Relaxed structures from a DFT study of interstitial C near the interface of SiO2 on the polar faces of 4H-SiC (model 3)

They can include metastable forms and reference structures, such as a clean host or a free molecule. Learned potentials proposed many of the starting structures, and made any amorphous part.

A periodic cell (C92H8O62Si119, charge +2), relaxed in r2SCAN:
281
Lattice="11.0972 0 0 -0.4268 11.089 0 -0.2774 0.1456 26.3739" pbc="T T T"
C 4.129 4.499 0.591
C 3.269 7.49 0.592
C 0.032 0.049 0.735
C 8.029 0.783 0.662
C 5.028 1.524 0.687
C 1.959 2.177 0.732
C 10.129 3.008 0.721
C 7.139 3.76 0.676
C 1.155 5.217 0.734
C 5.506 9.641 0.669
C 9.297 5.965 0.787
C 6.311 6.707 0.751
C 0.33 8.17 0.782
C 8.506 8.977 0.808
C 2.411 10.414 0.823
Si 3.717 2.755 1.223
Si 9.763 1.261 1.269
Si 6.736 2.024 1.304
Si 0.72 3.498 1.331
Si 8.849 4.241 1.32
Si 5.853 4.98 1.3
Si 2.865 5.739 1.26
Si 8.026 7.201 1.339
Si 5.011 7.94 1.299
Si 4.187 10.885 1.274
Si -0.108 6.454 1.363
Si 2.02 8.658 1.375
Si 10.222 9.442 1.399
Si 7.17 10.181 1.363
Si 1.612 0.541 1.613
C 9.727 1.27 3.193
C 6.726 2.015 3.192
C 3.721 2.757 3.153
C 0.747 3.493 3.22
C 8.855 4.231 3.212
C 5.859 4.976 3.188
C 2.884 5.727 3.17
C -0.097 6.455 3.245
C 8.015 7.211 3.224
C 5.008 7.937 3.194
C 7.164 10.157 3.234
C 4.167 10.884 3.19
C 2.037 8.665 3.256
C 10.174 9.421 3.275
C 1.612 0.539 3.401
Si 6.298 0.294 3.844
Si 8.436 2.505 3.834
Si 5.436 3.252 3.814
Si 2.458 3.998 3.823
Si 7.574 5.471 3.836
Si 4.583 6.211 3.828
Si 6.721 8.428 3.847
Si 3.342 1.045 3.878
Si 0.306 1.789 3.903
Si 10.562 4.733 3.858
Si 1.608 6.94 3.868
Si 9.722 7.692 3.877
Si 3.741 9.166 3.858
Si 0.762 9.882 3.944
Si 8.874 10.648 3.87
C 6.3 0.287 5.738
C 8.437 2.505 5.732
C 5.442 3.249 5.715
C 2.462 3.994 5.727
C 7.578 5.469 5.731
C 4.587 6.21 5.725
C 6.721 8.421 5.741
C 3.328 1.038 5.766
C 0.319 1.781 5.782
C 10.572 4.733 5.751
C 1.611 6.944 5.759
C 9.719 7.689 5.767
C 3.739 9.166 5.753
C 0.759 9.894 5.815
C 8.868 10.64 5.762
Si 5.867 4.976 6.349
Si 1.611 0.545 6.406
Si 9.713 1.276 6.386
Si 6.725 2.013 6.351
Si 3.742 2.765 6.368
Si 0.759 3.506 6.385
Si 8.864 4.235 6.359
Si 2.889 5.713 6.375
Si -0.094 6.458 6.39
Si 8.008 7.193 6.371
Si 5.015 7.928 6.373
Si 2.042 8.662 6.41
Si 10.143 9.408 6.416
Si 7.157 10.141 6.374
Si 4.172 10.885 6.383
C 6.721 2.011 8.233
C 3.733 2.766 8.249
C 8.869 4.241 8.241
C 5.861 4.979 8.236
C 1.603 0.546 8.298
C 9.715 1.272 8.262
C 0.76 3.505 8.274
C 2.881 5.718 8.265
C -0.093 6.468 8.28
C 8.011 7.197 8.256
C 5.009 7.926 8.262
C 2.033 8.667 8.299
C 10.142 9.413 8.307
C 7.156 10.133 8.262
C 4.162 10.883 8.265
Si 7.154 3.745 8.842
Si 10.989 0.049 8.94
Si 8.009 0.773 8.873
Si 5.005 1.527 8.873
Si 2.042 2.272 8.92
Si 10.146 2.994 8.881
Si 4.154 4.481 8.89
Si 1.18 5.23 8.914
Si 9.297 5.972 8.887
Si 6.307 6.704 8.877
Si 3.307 7.43 8.926
Si 8.442 8.908 8.932
Si 5.446 9.648 8.892
Si 2.457 10.392 8.921
Si 0.328 8.189 8.951
C 8.002 0.762 10.748
C 7.153 3.75 10.706
C 4.994 1.527 10.754
C 2.045 2.277 10.826
C 10.145 2.985 10.761
C 4.142 4.485 10.784
C 1.17 5.234 10.812
C 9.308 5.978 10.772
C 6.312 6.708 10.757
C 3.295 7.428 10.835
C 8.451 8.899 10.85
C 5.442 9.641 10.777
C 2.451 10.397 10.814
C 0.329 8.205 10.873
C 10.552 11.146 10.853
Si 6.717 2.016 11.294
Si 8.87 4.241 11.315
Si 5.865 4.983 11.325
Si 1.603 0.551 11.448
Si 9.664 1.288 11.447
Si 0.74 3.505 11.411
Si 5.017 7.913 11.405
Si 7.149 10.133 11.411
Si 4.168 10.885 11.392
Si 3.761 2.773 11.465
Si 2.865 5.699 11.476
Si -0.097 6.473 11.462
Si 8.014 7.155 11.453
Si 2.043 8.69 11.499
Si 10.142 9.434 11.536
C 6.715 1.995 13.104
C 8.898 4.25 13.137
C 5.846 4.991 13.148
C 1.607 0.58 13.332
C 0.72 3.506 13.289
C 5.02 7.879 13.281
C 7.134 10.108 13.293
C 4.186 10.879 13.269
C 9.616 1.3 13.382
C 3.798 2.776 13.434
C 2.854 5.676 13.433
C -0.078 6.478 13.379
C 8.016 7.11 13.386
C 2.072 8.711 13.438
C 10.147 9.459 13.514
Si 6.312 0.334 13.786
Si 3.364 1.023 13.907
Si 0.249 1.79 13.861
Si 8.279 2.653 13.875
Si 5.645 3.298 13.901
Si 10.521 4.739 13.854
Si 7.531 5.266 13.897
Si 4.612 6.142 13.885
Si 6.726 8.35 13.879
Si 2.405 3.912 14.026
Si 1.626 6.984 14.027
Si 9.706 7.674 14.031
Si 3.843 9.163 13.962
Si 8.766 10.668 14.041
Si 0.809 9.986 14.085
C 7.159 3.73 15.125
O 6.406 0.569 15.403
O 3.449 0.851 15.53
O 0.154 1.866 15.483
O 10.265 4.743 15.492
O 4.751 5.947 15.513
H 9.699 7.615 15.516
O 6.662 8.241 15.51
O 4.191 9.168 15.598
O 2.126 3.632 15.669
O 1.669 7.154 15.682
O 1.054 10.222 15.736
O 8.424 10.723 15.68
H 7.163 3.724 16.211
Si 1.13 2.62 16.521
Si 5.499 8.769 16.513
Si 7.061 11.145 16.485
Si 2.46 0.144 16.589
Si 10.523 4.769 17.061
Si 4.584 6.085 17.104
Si 1.714 6.745 17.235
O 6.263 9.97 17.302
O 1.783 1.415 17.359
O 7.81 1.27 17.498
O 0.194 3.447 17.547
O 3.036 5.887 17.54
O 5.086 7.574 17.531
O 0.329 6.003 17.557
O 2.818 10.512 17.797
O 5.424 4.944 17.865
O 9.142 5.024 17.911
O 1.698 7.895 18.405
Si 7.536 1.749 18.997
O 9.582 7.453 18.972
O 6.955 3.269 19.11
Si 5.575 4.122 19.241
Si 9.207 5.715 19.344
C 10.364 8.312 19.258
Si 2.802 10.578 19.406
O 4.357 3.123 19.54
O 6.5 0.738 19.739
O 8.952 1.709 19.794
Si 1.087 8.378 19.815
O 4.035 9.61 19.824
O 7.845 6.113 20.008
O 1.424 9.92 19.984
O 3.193 0.934 20.091
O 10.347 5.107 20.283
O 5.568 5.161 20.497
O 5.923 7.836 20.646
Si 3.862 2.218 20.789
Si 6.529 6.372 20.932
Si 4.831 8.964 21.071
O 1.303 7.596 21.201
Si 6.275 0.662 21.357
Si 9.056 1.7 21.404
O 5.062 1.661 21.729
O 2.896 3.084 21.74
Si 10.356 4.507 21.825
O 5.576 10.212 21.799
O 9.465 3.178 21.891
O 10.112 0.626 21.976
O 7.617 1.266 22.022
O 3.746 8.222 22.005
O 2.842 5.745 22.1
Si 2.469 7.301 22.336
O 0.715 4.265 22.422
O 6.998 6.236 22.464
Si 2.324 4.299 22.624
O 9.601 5.638 22.664
O 8.737 9.617 23.25
Si 9.489 11.046 23.436
Si 8.242 5.95 23.452
O 1.996 7.62 23.877
O -0.135 11.021 24.101
O 2.742 4.202 24.196
O 8.622 7.254 24.297
O 9.019 0.832 24.448
Si 8.038 8.728 24.415
O 7.907 4.81 24.514
O 6.431 8.607 24.504
O 5.341 4.232 24.59
O 7.081 2.403 24.665
O 4.065 6.436 24.749
O 3.943 9.127 24.682
O 5.96 11.088 24.655
Si 3.946 4.85 25.102
Si 3.156 7.752 25.07
Si 7.583 0.981 25.184
Si 6.787 3.869 25.201
Si 5.377 9.67 25.187
Si 0.81 0.388 25.553
O 1.371 1.961 25.697
O 8.532 9.421 25.781
O 1.745 10.555 25.781
H 4.762 1.65 25.961
H 9.882 3.179 25.996
H 0.824 5.356 26.009
H 6.051 6.855 26.03
H 9.057 6.123 26.073
H 0.053 8.328 26.058

A periodic cell (C92H8O62Si119, charge +2), relaxed in r2SCAN:
281
Lattice="11.0972 0 0 -0.4268 11.089 0 -0.2774 0.1456 26.3739" pbc="T T T"
C 4.113 4.549 0.585
C 0.042 0.071 0.74
C 8.036 0.826 0.666
C 5.029 1.553 0.69
C 1.965 2.203 0.741
C 10.131 3.037 0.712
C 7.122 3.794 0.664
C 1.156 5.249 0.741
C 6.309 6.741 0.749
C 3.297 7.518 0.687
C 5.527 9.68 0.694
C 9.299 5.995 0.771
C 0.345 8.194 0.803
C 8.518 9.011 0.808
C 2.418 10.424 0.845
Si 3.713 2.768 1.237
Si 9.778 1.29 1.274
Si 6.736 2.054 1.314
Si 0.726 3.517 1.328
Si 8.851 4.268 1.31
Si 5.857 5.015 1.307
Si 2.85 5.753 1.302
Si 8.039 7.231 1.338
Si 4.192 10.914 1.293
Si -0.107 6.478 1.374
Si 5.055 7.984 1.353
Si 2.011 8.699 1.441
Si 10.233 9.468 1.414
Si 7.195 10.22 1.379
Si 1.625 0.569 1.619
C 9.735 1.292 3.192
C 6.729 2.039 3.193
C 3.726 2.782 3.154
C 0.751 3.512 3.217
C 8.855 4.252 3.2
C 5.858 4.999 3.184
C 2.887 5.744 3.186
C -0.096 6.472 3.248
C 8.021 7.233 3.219
C 5.022 7.962 3.218
C 7.175 10.182 3.24
C 4.172 10.904 3.197
C 2.041 8.681 3.291
C 10.18 9.441 3.282
C 1.618 0.556 3.405
Si 8.444 2.524 3.834
Si 5.441 3.271 3.821
Si 2.458 4.01 3.834
Si 7.582 5.49 3.835
Si 4.589 6.229 3.844
Si 6.307 0.314 3.853
Si 3.346 1.063 3.888
Si 0.314 1.807 3.906
Si 10.566 4.747 3.859
Si 1.607 6.953 3.888
Si 9.729 7.709 3.883
Si 6.738 8.45 3.862
Si 3.75 9.188 3.88
Si 8.886 10.67 3.879
Si 0.765 9.905 3.961
C 6.305 0.3 5.739
C 8.441 2.517 5.728
C 5.446 3.262 5.714
C 2.465 4.004 5.729
C 10.575 4.743 5.748
C 7.582 5.481 5.726
C 4.591 6.222 5.729
C 6.729 8.435 5.745
C 3.333 1.051 5.768
C 0.324 1.792 5.781
C 1.614 6.954 5.768
C 9.724 7.701 5.768
C 3.745 9.18 5.762
C 0.763 9.908 5.823
C 8.874 10.654 5.764
Si 1.614 0.559 6.41
Si 9.717 1.29 6.387
Si 6.729 2.027 6.352
Si 3.746 2.777 6.371
Si 0.76 3.516 6.387
Si 8.867 4.246 6.357
Si 5.872 4.987 6.351
Si 2.892 5.723 6.38
Si -0.094 6.466 6.393
Si 8.013 7.204 6.372
Si 5.021 7.94 6.378
Si 2.044 8.673 6.417
Si 10.146 9.42 6.419
Si 7.162 10.155 6.377
Si 4.177 10.9 6.389
C 6.726 2.015 8.231
C 3.739 2.767 8.249
C 8.874 4.242 8.235
C 5.869 4.981 8.233
C 1.609 0.551 8.298
C 9.72 1.276 8.259
C 0.765 3.507 8.271
C 2.888 5.718 8.265
C -0.088 6.47 8.278
C 8.017 7.199 8.252
C 5.015 7.929 8.261
C 2.039 8.67 8.299
C 10.148 9.416 8.304
C 7.161 10.137 8.26
C 4.167 10.888 8.266
Si 7.159 3.747 8.838
Si 10.993 0.053 8.935
Si 8.013 0.777 8.867
Si 5.009 1.531 8.874
Si 2.045 2.277 8.92
Si 10.15 2.997 8.877
Si 4.159 4.482 8.886
Si 1.183 5.231 8.91
Si 9.3 5.972 8.88
Si 6.312 6.706 8.871
Si 3.311 7.433 8.921
Si 0.331 8.191 8.945
Si 8.447 8.91 8.924
Si 5.45 9.652 8.887
Si 2.461 10.397 8.917
C 8.006 0.757 10.739
C 7.162 3.741 10.701
C 6.319 6.702 10.749
C 4.998 1.521 10.757
C 2.049 2.273 10.828
C 10.15 2.98 10.756
C 4.152 4.475 10.777
C 1.176 5.226 10.806
C 9.314 5.968 10.762
C 3.301 7.42 10.829
C 8.458 8.892 10.838
C 5.446 9.636 10.771
C 2.456 10.393 10.809
C -0.538 11.142 10.848
C 0.336 8.197 10.864
Si 6.724 2.008 11.288
Si 8.879 4.232 11.309
Si 5.877 4.972 11.312
Si 1.611 0.544 11.442
Si 9.669 1.28 11.432
Si 0.743 3.499 11.408
Si -0.092 6.462 11.445
Si 8.025 7.146 11.437
Si 5.025 7.905 11.391
Si 7.157 10.124 11.39
Si 4.172 10.875 11.387
Si 3.765 2.766 11.465
Si 2.876 5.683 11.457
Si 2.051 8.684 11.484
Si 10.151 9.425 11.519
C 6.717 1.98 13.101
C 8.903 4.237 13.133
C 5.857 4.973 13.133
C 1.615 0.567 13.333
C 0.715 3.494 13.293
C 5.028 7.864 13.269
C 7.142 10.093 13.268
C 4.187 10.86 13.27
C 9.617 1.284 13.364
C 3.797 2.765 13.449
C 2.867 5.652 13.408
C -0.073 6.464 13.358
C 8.029 7.096 13.368
C 2.08 8.698 13.425
C 10.158 9.445 13.496
Si 6.317 0.312 13.762
Si 0.247 1.771 13.845
Si 6.74 8.335 13.846
Si 3.371 1.008 13.911
Si 8.286 2.637 13.865
Si 5.651 3.284 13.896
Si 10.519 4.734 13.861
Si 7.539 5.252 13.885
Si 4.625 6.122 13.856
Si 2.395 3.896 14.033
Si 1.64 6.957 13.965
Si 9.718 7.663 14.012
Si 3.851 9.138 13.959
Si 8.776 10.647 14.009
Si 0.815 9.97 14.074
C 7.168 3.716 15.117
O 6.402 0.509 15.384
O 3.457 0.835 15.543
O 0.127 1.822 15.466
O 10.246 4.785 15.505
O 4.786 5.915 15.484
H 9.719 7.61 15.499
O 6.693 8.224 15.477
O 1.722 7.078 15.612
O 4.199 9.107 15.606
O 8.439 10.67 15.65
O 2.063 3.628 15.686
O 1.06 10.203 15.739
H 7.173 3.705 16.203
Si 7.07 11.075 16.441
Si 1.051 2.607 16.52
Si 5.532 8.715 16.491
Si 2.449 0.146 16.586
Si 10.509 4.797 17.08
Si 4.68 6.024 17.074
Si 1.818 6.658 17.136
O 6.277 9.92 17.29
O 7.811 1.202 17.443
O 1.748 1.413 17.353
O 0.034 3.376 17.528
O 3.144 5.876 17.549
O 5.195 7.502 17.517
O 0.53 5.842 17.559
O 5.465 4.824 17.805
O 2.785 10.523 17.837
O 9.255 5.353 17.973
O 1.713 7.922 18.191
Si 7.523 1.619 18.945
O 6.987 3.144 19.075
O 10.249 7.733 19.089
Si 5.663 4.062 19.209
Si 0.603 8.399 19.194
Si 9.482 6.245 19.305
Si 2.53 10.532 19.422
O 4.398 3.133 19.628
O 0.975 9.892 19.643
O 6.436 0.648 19.689
O 8.933 1.482 19.737
O 8.059 6.644 19.913
O 3.001 0.895 20.126
O 3.574 9.482 20.098
O 5.876 5.192 20.357
O 10.416 5.396 20.35
O 5.784 7.858 20.47
Si 6.677 6.536 20.745
Si 3.806 2.156 20.778
C 0.623 7.812 21.118
Si 4.712 8.892 21.094
Si 6.234 0.593 21.307
Si 9.013 1.68 21.328
O 9.346 3.234 21.596
O 4.986 1.541 21.7
Si 10.278 4.527 21.734
O 2.869 3.039 21.763
O 5.499 10.148 21.75
O 10.13 0.747 22.017
O 7.578 1.218 21.964
O 2.67 5.711 22.174
O 0.222 7.809 22.162
O 3.9 8.007 22.198
O 7.051 6.421 22.32
O 0.612 4.14 22.369
Si 2.195 4.194 22.636
O 9.557 5.523 22.751
Si 3.121 6.949 23.077
O 8.72 9.718 23.242
Si 8.191 6.037 23.399
Si 9.498 11.13 23.454
O 2.012 7.69 24.054
O -0.124 11.037 24.107
O 2.637 4.184 24.215
O 8.668 7.335 24.208
Si 8.058 8.792 24.399
O 9.041 0.914 24.472
O 7.681 5.001 24.494
O 3.941 6.454 24.523
O 6.445 8.652 24.51
O 7.119 2.48 24.641
O 5.241 4.187 24.58
O 3.976 9.18 24.743
O 5.985 11.143 24.662
Si 3.864 4.789 25.116
Si 7.6 1.054 25.197
Si 6.729 3.917 25.198
Si 5.43 9.729 25.23
Si 3.08 7.958 25.288
Si 0.831 0.379 25.569
O 1.408 1.942 25.695
O 8.549 9.455 25.776
O 1.74 10.493 25.788
H 4.758 1.667 25.965
H 9.889 3.197 25.987
H 0.827 5.395 26.016
H 6.053 6.9 26.027
H 9.066 6.158 26.055
H 0.074 8.36 26.079

A periodic cell (C92H8O62Si119), relaxed in r2SCAN:
281
Lattice="11.0972 0 0 -0.4268 11.089 0 -0.2774 0.1456 26.3739" pbc="T T T"
C 4.127 4.491 0.637
C 3.278 7.482 0.623
C 0.037 0.049 0.74
C 8.035 0.787 0.664
C 5.03 1.523 0.696
C 1.96 2.181 0.746
C 10.132 3.011 0.72
C 7.135 3.764 0.672
C 1.161 5.221 0.744
C 5.514 9.645 0.683
C 9.3 5.965 0.785
C 6.316 6.708 0.764
C 0.337 8.171 0.788
C 8.512 8.981 0.817
C 2.415 10.406 0.834
Si 3.716 2.746 1.241
Si 9.774 1.262 1.267
Si 6.739 2.025 1.303
Si 0.729 3.496 1.328
Si 8.85 4.241 1.312
Si 5.854 4.98 1.311
Si 2.868 5.734 1.283
Si 8.033 7.202 1.339
Si 5.02 7.941 1.312
Si 4.19 10.882 1.279
Si -0.102 6.454 1.362
Si 2.029 8.658 1.381
Si 10.231 9.444 1.401
Si 7.179 10.184 1.368
Si 1.625 0.541 1.612
C 9.732 1.274 3.192
C 6.729 2.019 3.193
C 3.724 2.755 3.167
C 0.749 3.496 3.222
C 8.857 4.234 3.208
C 5.863 4.978 3.197
C 2.886 5.727 3.187
C -0.095 6.457 3.246
C 8.02 7.215 3.225
C 5.014 7.939 3.203
C 7.169 10.162 3.238
C 4.17 10.885 3.194
C 2.04 8.665 3.264
C 10.179 9.424 3.278
C 1.615 0.54 3.403
Si 6.303 0.296 3.844
Si 8.441 2.507 3.83
Si 5.439 3.252 3.817
Si 2.46 3.996 3.828
Si 7.581 5.473 3.834
Si 4.587 6.213 3.834
Si 6.728 8.431 3.847
Si 3.345 1.043 3.883
Si 0.313 1.791 3.899
Si 10.567 4.733 3.853
Si 1.611 6.942 3.872
Si 9.729 7.694 3.874
Si 3.745 9.167 3.86
Si 0.768 9.885 3.943
Si 8.882 10.651 3.868
C 6.303 0.292 5.737
C 8.439 2.509 5.729
C 5.445 3.253 5.716
C 2.464 3.996 5.73
C 10.575 4.737 5.748
C 7.582 5.474 5.73
C 4.59 6.214 5.728
C 6.726 8.426 5.74
C 3.331 1.041 5.768
C 0.322 1.785 5.779
C 1.613 6.949 5.762
C 9.722 7.694 5.765
C 3.743 9.171 5.754
C 0.762 9.899 5.814
C 8.872 10.646 5.76
Si 6.727 2.02 6.347
Si 5.87 4.982 6.346
Si 1.612 0.551 6.401
Si 9.716 1.282 6.38
Si 3.744 2.77 6.365
Si 0.759 3.511 6.38
Si 8.867 4.24 6.352
Si 2.89 5.718 6.372
Si -0.094 6.463 6.384
Si 8.011 7.199 6.365
Si 5.018 7.934 6.369
Si 2.043 8.668 6.407
Si 10.145 9.414 6.409
Si 7.159 10.147 6.368
Si 4.175 10.892 6.381
C 6.724 2.017 8.229
C 3.737 2.769 8.246
C 8.873 4.245 8.233
C 5.867 4.984 8.231
C 8.015 7.202 8.248
C 1.607 0.553 8.294
C 9.719 1.278 8.255
C 0.763 3.51 8.268
C 2.886 5.722 8.261
C -0.089 6.473 8.273
C 5.014 7.932 8.257
C 2.038 8.674 8.294
C 10.146 9.419 8.299
C 7.16 10.139 8.256
C 4.167 10.89 8.261
Si 7.157 3.751 8.833
Si 10.992 0.056 8.929
Si 8.011 0.781 8.862
Si 5.007 1.534 8.87
Si 2.043 2.281 8.915
Si 10.148 3.001 8.871
Si 4.158 4.486 8.882
Si 1.182 5.236 8.904
Si 9.299 5.977 8.874
Si 6.31 6.71 8.867
Si 3.31 7.437 8.916
Si 0.331 8.195 8.939
Si 8.446 8.914 8.919
Si 5.448 9.656 8.884
Si 2.461 10.403 8.912
C 8.004 0.77 10.735
C 10.148 2.992 10.75
C 7.159 3.754 10.696
C 6.317 6.715 10.745
C -0.112 0.065 10.841
C 4.996 1.534 10.754
C 2.046 2.289 10.823
C 4.15 4.487 10.772
C 1.176 5.24 10.799
C 9.313 5.981 10.756
C 3.301 7.434 10.823
C 8.456 8.906 10.835
C 5.444 9.65 10.77
C 2.457 10.411 10.804
C 0.336 8.211 10.857
Si 6.722 2.022 11.285
Si 8.877 4.245 11.304
Si 5.874 4.986 11.31
Si 1.609 0.561 11.44
Si 9.668 1.293 11.427
Si 0.74 3.516 11.405
Si -0.093 6.476 11.443
Si 8.023 7.159 11.435
Si 5.023 7.919 11.391
Si 7.156 10.139 11.39
Si 4.173 10.892 11.392
Si 3.762 2.78 11.464
Si 2.875 5.698 11.455
Si 2.052 8.703 11.478
Si 10.152 9.438 11.516
C 6.715 2.003 13.095
C 8.899 4.257 13.124
C 5.853 4.995 13.129
C 1.611 0.595 13.325
C 0.709 3.522 13.284
C -0.073 6.485 13.35
C 5.029 7.887 13.266
C 7.142 10.117 13.266
C 4.191 10.888 13.277
C 9.615 1.305 13.354
C 3.793 2.788 13.445
C 2.867 5.675 13.398
C 8.028 7.115 13.363
C 2.083 8.731 13.404
C 10.159 9.466 13.485
Si 6.324 0.34 13.776
Si 0.242 1.801 13.842
Si 6.741 8.358 13.845
Si 3.365 1.033 13.92
Si 8.283 2.66 13.861
Si 5.647 3.307 13.893
Si 10.508 4.76 13.869
Si 7.536 5.272 13.882
Si 4.623 6.147 13.863
Si 2.388 3.924 14.031
Si 1.642 6.991 13.956
Si 9.72 7.685 14.009
Si 3.854 9.164 13.962
Si 8.78 10.668 14.004
Si 0.817 9.998 14.072
C 7.164 3.737 15.112
O 6.446 0.569 15.392
O 3.439 0.867 15.546
O 0.099 1.879 15.455
O 10.192 4.815 15.495
O 4.799 5.953 15.484
H 9.718 7.636 15.492
O 6.707 8.265 15.471
O 1.748 7.164 15.57
O 4.223 9.148 15.6
O 8.459 10.695 15.641
O 2.054 3.66 15.67
O 1.048 10.253 15.719
H 7.169 3.732 16.198
Si 1.02 2.667 16.519
Si 5.553 8.76 16.496
Si 7.11 11.123 16.459
Si 2.421 0.189 16.605
Si 10.492 4.887 17.08
Si 4.657 6.087 17.082
Si 1.791 6.818 17.131
O 1.71 1.467 17.338
O 6.299 9.968 17.283
O 0.538 5.917 17.447
O 7.909 1.224 17.471
O 0.008 3.45 17.509
O 3.121 6.015 17.516
O 5.231 7.548 17.513
O 5.404 4.868 17.813
O 2.762 10.598 17.845
O 9.282 5.473 17.992
O 1.616 8.114 18.067
Si 7.597 1.712 18.959
O 6.988 3.207 18.989
Si 5.668 4.116 19.216
O 10.413 7.687 19.346
Si 9.559 6.281 19.396
Si 0.83 8.293 19.475
Si 2.574 10.559 19.452
O 6.546 0.711 19.697
O 4.428 3.182 19.677
O 8.997 1.69 19.779
O 1.127 9.862 19.83
O 8.111 6.702 19.945
O 3.792 9.609 19.969
O 3.053 0.942 20.129
O 1.816 6.063 20.158
O 5.944 5.23 20.352
O 10.317 5.203 20.351
O 5.853 7.889 20.502
C 1.657 7.141 20.727
Si 3.84 2.183 20.819
Si 6.741 6.569 20.773
Si 4.79 8.967 21.07
Si 6.31 0.639 21.311
Si 9.095 1.708 21.387
O 5.049 1.561 21.702
O 5.62 10.192 21.748
O 2.909 3.001 21.849
Si 10.394 4.539 21.82
O 9.571 3.157 21.878
O 10.12 0.607 21.971
O 7.631 1.295 21.983
O 3.877 8.178 22.137
O 3.137 5.63 22.344
O 7.118 6.416 22.345
O 0.782 4.353 22.409
Si 2.639 7.175 22.406
Si 2.369 4.252 22.706
O 9.636 5.558 22.798
O 8.747 9.615 23.253
Si 8.24 6.003 23.424
Si 9.502 11.041 23.43
O 2.05 7.557 23.91
O -0.126 11.02 24.104
O 2.665 4.14 24.318
O 8.655 7.27 24.319
O 9.026 0.817 24.445
Si 8.056 8.736 24.425
O 7.721 4.921 24.475
O 6.449 8.622 24.521
O 5.251 4.091 24.625
O 7.159 2.432 24.661
O 3.96 9.103 24.725
O 5.955 11.106 24.668
O 4.101 6.391 24.829
Si 3.188 7.718 25.112
Si 7.597 0.989 25.185
Si 6.743 3.871 25.194
Si 3.908 4.802 25.154
Si 5.388 9.676 25.204
Si 0.822 0.383 25.558
O 1.365 1.955 25.701
O 8.543 9.437 25.79
O 1.743 10.535 25.783
H 4.753 1.654 25.971
H 9.888 3.18 25.995
H 0.84 5.363 26.018
H 6.054 6.851 26.043
H 9.057 6.128 26.069
H 0.064 8.33 26.064
